First-principles data

crystal  symmetry  case  theory  result
Ni3Si2  Fdd2  -  DFT (r2SCAN)  interband ε_2 at 0.5 eV 35; interband ε_2 at 0.75 eV 47; interband ε_2 at 1 eV 40; interband ε_2 at 1.25 eV 31; interband ε_2 at 1.5 eV 30; interband ε_2 at 2 eV 21
MgZr5Zn6  Immm  -  DFT (r2SCAN)  color coordinate L* 79; a* 0.00; CIELAB yellow-blue coordinate b* 2; chroma in the CIE L*a*b* colour space 2
TiSnO4  Cm  119Sn Mössbauer spectroscopy  DFT (r2SCAN)  ⟨δ⟩ relative to CaSnO3 or SnO2 0.05 mm/s
HfZrNi2Sn2  Pm  -  DFT (r2SCAN)  density of states effective mass for electrons 1.7 m_e; conduction-band effective DOS at 300 K 5.5e+19 cm^-3; gap to the next-higher conduction band 0.00 eV; hole eff. mass 0.82 m_e; m*_DOS,h 2.9 m_e; effective density of states at the valence band edge at 300 K 1.3e+20 cm^-3
C7H8MnO7  P3_221  -  r2SCAN+rVV10 shifted to the HSE06 gap  ordinary refractive index at 589 nm 1.68; refractive index along the c axis at 589 nm 1.73
Sc2TiCo2  Immm  -  DFT (r2SCAN)  C11 162 GPa; C12 98.8 GPa; C13 94.1 GPa; C22 209 GPa; C23 61.3 GPa; C33 151 GPa
C13H13AgN2O2S  P-1  -  r2SCAN+rVV10  density of states effective mass for electrons 4.4 m_e; conduction-band effective DOS at 300 K 2.3e+20 cm^-3; gap to the next-higher conduction band 0.29 eV; hole eff. mass 2.2 m_e; m*_DOS,h 5.0 m_e; effective density of states at the valence band edge at 300 K 2.8e+20 cm^-3
RbNaSnO3  C2/c  -  DFT (r2SCAN)  calculated E_g 2.71 eV
Bi2MnCrO6  P1  -  r2SCAN+U  C44 66.5 GPa; C55 61.9 GPa; C66 73.5 GPa; C14 -22.3 GPa; C15 -5.5 GPa; C16 7.1 GPa
Rb4IrO5  I4  -  DFT (r2SCAN)  energy offset ΔE to the next same-spin valence band 0.00 eV
HfVGe  P4/nmm  -  DFT (r2SCAN)  N_5d(E_F) of Hf in states/(eV·Hf atom) 0.41; N_3d(E_F) of V in states/(eV·V atom) 0.71; N_4s(E_F) of Ge in states/(eV·Ge atom) 0.003; N_4p(E_F) of Ge in states/(eV·Ge atom) 0.045
KAg2UCl8  P-1  -  r2SCAN+U  formation enthalpy -1.48 eV per atom
Ca2Cu3Zn  Fmmm  -  DFT (r2SCAN)  N_3d(E_F) of Ca in states/(eV·Ca atom) 0.40; N_3d(E_F) of Cu in states/(eV·Cu atom) 0.065; N_3d(E_F) of Zn in states/(eV·Zn atom) 0.006
Ti2V11  R-3m  -  DFT (r2SCAN)  θ_CW 292 K
Ti4GeBi2  I4/mcm  -  DFT (r2SCAN)  DOS(E_F) (with SOC) 0.85 per eV per atom
Na2HfBr6  P-31m  -  r2SCAN+rVV10  energy above the convex hull 0.0 meV/atom; crystal binding energy relative to isolated atoms 3.67 eV per atom; theoretical density 4.29 g/cm³; ΔH_f (incl. SOC) -1.683 eV per atom